Computed values

Task: estimate the DFT (r2SCAN) result for Pt2SeS [P-4m2].
Answer: volume 20 Å³/atom

Q: What does DFT (r2SCAN) give for triclinic Sc₇Ti₄N₁₂ (scandium titanium nitride) [#2]?
A: The volume is 11 Å³/atom.